Calculated properties

With DFT-r2SCAN, we obtain for HfTiInC (space group P63mc) a mean Bader atomic volume of hafnium of 14.1 Å³, a mean Bader atomic volume of titanium of 10.4 Å³, a mean Bader atomic volume of indium of 26.8 Å³ and a mean Bader atomic volume of carbon of 14.0 Å³. Calculations on C14H18CuIN4S2 (space group C2/c) with r²SCAN+rVV10 yield a mean Bader atomic volume of nitrogen of 14.0 Å³, a mean Bader atomic volume of hydrogen of 6.4 Å³, a mean Bader atomic volume of copper of 15.3 Å³, a mean Bader atomic volume of carbon of 8.9 Å³, a mean Bader atomic volume of sulfur of 24.9 Å³ and a mean Bader atomic volume of iodine of 52.3 Å³.